Simulation summary

derived from G0W0@r2SCAN gives Na4BaAs2 (space group R-3m) (start: r²SCAN) a theoretical absolute difference between the G0W0 band gap and 1.7 eV of 0.06 eV.

derived from G0W0@r2SCAN predicts that CdInGaTe4 (space group I-4) (start: r²SCAN) has a theoretical absolute difference between the G0W0 band gap and 1.7 eV of 0.14 eV.

derived from G0W0@r2SCAN predicts that BaCdAsH (space group P3m1) (start: r²SCAN) has a theoretical absolute difference between the G0W0 band gap and 1.7 eV of 0.07 eV.

derived from G0W0@r2SCAN predicts that MgIn2Te4 (space group P-42m) (start: r²SCAN) has a theoretical absolute difference between the G0W0 band gap and 1.7 eV of 0.13 eV.

derived from G0W0@r2SCAN predicts that NaBaPdH3 (space group P63/mmc) has a theoretical absolute difference between the G0W0 band gap and 1.7 eV of 0.96 eV.